DFT results

wurtzite aluminum nitride, Sc–N complex (Sc_Al–N_i), charge +1, spin 1, about Cs symmetry, nucleus: Al with 4 N at 1.86 to 1.90 Å, 4.34 Å from the atom with the most spin, mean of 2 alike
functional: HSE06 hybrid DFT
remark: the isotropic part lacks core polarization
isotropic ²⁷Al hyperfine coupling a: 3.22 MHz
axial ²⁷Al hyperfine coupling b (A∥ = a + 2b): 0.53 MHz

α-Al2O3 (space group R-3c), Bi on Al's site, charge -1, spin 1/2, about C3 symmetry, nucleus: Al with 6 O at 1.91 to 1.93 Å, 3.12 Å from the atom with the most spin
functional: HSE06 hybrid DFT
remark: the isotropic part lacks core polarization
isotropic ²⁷Al hyperfine coupling a: -5.21 MHz
axial ²⁷Al hyperfine coupling b (A∥ = a + 2b): 0.48 MHz